Ba2Cu(BO3)2 (space group C2/m) was studied in r2SCAN, where its effective mass of electrons along the crystallographic b axis equals 1.5 mₑ. Li5TcN4 (space group Pmmn) was studied in r2SCAN, where its effective mass of electrons along the crystallographic b axis equals 1.6 mₑ, its conduction-band effective mass along a equals 2.0 mₑ and its m_e* along c equals 2.1 mₑ.